First-principles data

compound & space group & case & theory & remark & result \\
\hline
La3NS3 & Pnma & holes & r2SCAN + spin-orbit coupling & - & maximum S²σ/τ at room temperature 6.6 ×10¹⁰ W/(m K² s); maximum S²σ/τ at 600 K 11 ×10¹⁰ W/(m K² s); maximum S²σ/τ at 900 K 14 ×10¹⁰ W/(m K² s) \\
BaZn2O3 & Immm & holes & HSE06 + spin-orbit coupling & - & maximum S²σ/τ at room temperature 17 ×10¹⁰ W/(m K² s); maximum S²σ/τ at 600 K 34 ×10¹⁰ W/(m K² s); maximum S²σ/τ at 900 K 55 ×10¹⁰ W/(m K² s) \\
ordered Ga0.75Al0.25P & P-43m & electrons & HSE06 + spin-orbit coupling & - & maximum S²σ/τ at room temperature 13 ×10¹⁰ W/(m K² s); maximum S²σ/τ at 600 K 43 ×10¹⁰ W/(m K² s); maximum S²σ/τ at 900 K 91 ×10¹⁰ W/(m K² s) \\
K4BaU3O12 & Im-3m & holes & r2SCAN + spin-orbit coupling & - & maximum S²σ/τ at room temperature 9.7 ×10¹⁰ W/(m K² s); maximum S²σ/τ at 600 K 23 ×10¹⁰ W/(m K² s); maximum S²σ/τ at 900 K 30 ×10¹⁰ W/(m K² s) \\
NaZn4As3 & R-3m & holes & r2SCAN + spin-orbit coupling & The undoped crystal's own electrons and holes change the coefficient by 10 μV/K or more up to 10¹⁹ per cm³ at 600 K and up to 10²⁰ at 900 K, and the second set's often at heavier doping and lower temperature too. Those values, of which some even have their sign reversed, hang on the gap, and on giving electrons and holes the same relaxation time. r2SCAN usually makes a gap too narrow. HSE06 gives these bands a gap of 0.66 eV & peak relaxation-time-normalized power factor at room temperature with S at least 100 μV K⁻¹ in absolute value 3.3 ×10¹⁰ W/(m K² s); peak relaxation-time-normalized power factor at 900 K with S at least 100 μV K⁻¹ in absolute value 26 ×10¹⁰ W/(m K² s) \\
Sn(SeO3)2 (tin(IV) selenite) & P2_1/c & electrons & HSE06 + spin-orbit coupling & - & maximum S²σ/τ at room temperature 9.5 ×10¹⁰ W/(m K² s); maximum S²σ/τ at 600 K 23 ×10¹⁰ W/(m K² s); maximum S²σ/τ at 900 K 34 ×10¹⁰ W/(m K² s) \\
LiHoO2 & P2_1/c & electrons & r2SCAN + spin-orbit coupling & - & maximum S²σ/τ at room temperature 2.9 ×10¹⁰ W/(m K² s); maximum S²σ/τ at 600 K 7.9 ×10¹⁰ W/(m K² s); maximum S²σ/τ at 900 K 14 ×10¹⁰ W/(m K² s) \\
B1 yttrium arsenide & - & electrons & HSE06 + spin-orbit coupling & - & maximum S²σ/τ at room temperature 2.7 ×10¹⁰ W/(m K² s); maximum S²σ/τ at 600 K 10 ×10¹⁰ W/(m K² s); maximum S²σ/τ at 900 K 22 ×10¹⁰ W/(m K² s) \\